[DFT-PBEsol] PbCO3 (No. 160): lowest optical phonon at the zone centre (negative if imaginary) = 84.98 cm⁻¹
[DFT-PBEsol] ZnSnSSe (No. 156): lowest optical phonon at the zone centre (negative if imaginary) = 38.03 cm⁻¹
[DFT-PBEsol] chalcopyrite CuAlSe2 (No. 122), (001) in-plane biaxial strain of +3%: lowest optical phonon at the zone centre (negative if imaginary) = 58.46 cm⁻¹
[r²SCAN+rVV10] CdI2-type PtSe2 (remark: doubtful: it relaxed to a cell whose proportions differ from the given one's by over 8%): lowest optical phonon at the zone centre (negative if imaginary) = 175.5 cm⁻¹
[SevenNet-l3i5 (machine-learned potential)] AgHg2GaS4 (No. 31): lowest optical phonon at the zone centre (negative if imaginary) = 24.03 cm⁻¹
[DFT-r2SCAN] PtNiSi2 (No. 26), P = 10 GPa: lowest optical phonon at the zone centre (negative if imaginary) = 86.55 cm⁻¹
[DFT-PBE] ScInYN3 (No. 164): lowest optical phonon at the zone centre (negative if imaginary) = 70.30 cm⁻¹
[revPBE] WSe2, two-dimensional structure: lowest optical phonon at the zone centre (negative if imaginary) = 167.2 cm⁻¹
[GFN1-xTB (tight binding)] ZrPtS4, sheet, +2% uniaxial strain in its plane, at right angles to a shortest lattice vector, other dimensions held: lowest optical phonon at the zone centre (negative if imaginary) = 33.18 cm⁻¹
[DFT-r2SCAN] ScPS4 (No. 82) (remark: doubtful: it relaxed to a cell whose proportions differ from the given one's by over 8%): lowest optical phonon at the zone centre (negative if imaginary) = 83.02 cm⁻¹
[MACE-MPA-0 (machine-learned potential)] Mn3CoO4 (No. 166): lowest optical phonon at the zone centre (negative if imaginary) = 91.46 cm⁻¹
[GFN1-xTB (tight binding)] SiGe (No. 8), P = 1 GPa: lowest optical phonon at the zone centre (negative if imaginary) = 74.84 cm⁻¹
[PET-OMAD-S (machine-learned potential)] WGeSi (No. 26): lowest optical phonon at the zone centre (negative if imaginary) = 112.4 cm⁻¹
[PET-MAD-S 1.6 (machine-learned potential)] Hg5S3Se2 (R3m): lowest optical phonon at the zone centre (negative if imaginary) = 16.42 cm⁻¹
[DFT-r2SCAN] Y2ScGaN4 (P4mm), on the lattice of Y2ScInN4: lowest optical phonon at the zone centre (negative if imaginary) = -242.0 cm⁻¹
[GFN1-xTB (tight binding)] BN (No. 42), +1.5% biaxial strain parallel to (010), zero out-of-plane strain: lowest optical phonon at the zone centre (negative if imaginary) = 649.4 cm⁻¹
[PBE+D3(BJ)] InGaSe2, sheet: lowest optical phonon at the zone centre (negative if imaginary) = 42.15 cm⁻¹
[PET-OMAD-S (machine-learned potential)] B2 CsBr, (110) in-plane biaxial strain of +1.2%: lowest optical phonon at the zone centre (negative if imaginary) = 59.09 cm⁻¹
[DFT-PBEsol] InGaNAs (No. 156): lowest optical phonon at the zone centre (negative if imaginary) = 67.47 cm⁻¹
[PET-OMat-S (machine-learned potential)] In5AlAs6 (No. 71): lowest optical phonon at the zone centre (negative if imaginary) = -91.86 cm⁻¹
[DFT-PBE] In3P2As (No. 44): lowest optical phonon at the zone centre (negative if imaginary) = 56.13 cm⁻¹
[PET-OMAD-S (machine-learned potential)] vacancy-ordered double perovskite Cs2SnCl6 (No. 225): lowest optical phonon at the zone centre (negative if imaginary) = 46.29 cm⁻¹
[GFN1-xTB (tight binding)] TiO2 (P3221), -1.6% biaxial strain in the (0001) plane: lowest optical phonon at the zone centre (negative if imaginary) = 20.29 cm⁻¹
[DFT-PBEsol] ZrSiS (No. 129): lowest optical phonon at the zone centre (negative if imaginary) = 131.1 cm⁻¹